formula & functional & remark & result \\
\hline
bismuth adatom on a free-standing trigonal-prismatic (2H) MoS$_2$ monolayer & HSE06 & lacks dispersion, which matters here; not checked against measurements & neutral defect formation energy relative to bulk Bi 2.24 eV \\
platinum adatom on a free-standing trigonal-prismatic (2H) MoSe$_2$ monolayer & r2SCAN+rVV10 & not checked against measurements & E$_f$(q = 0), μ_Pt = μ(fcc Pt) 3.12 eV \\
vanadium atom replacing one tungsten atom in a freestanding 2H-phase WS$_2$ monolayer biaxially stretched by 4% & r2SCAN+rVV10 & not checked against measurements & neutral-defect formation energy versus bcc V and bcc W -0.35 eV \\
coplanar O_Se–V_Se defect pair in 2D 2H-WSe$_2$ (free-standing monolayer) & rev-vdW-DF2 & a lower bound, as the guest's own compounds aren't counted; not checked against measurements & formation energy of the neutral defect under W-rich conditions, with μ_O referenced to O$_2$ gas -0.66 eV; formation energy of the neutral defect under Se-rich conditions, with μ_O referenced to O$_2$ gas 0.82 eV \\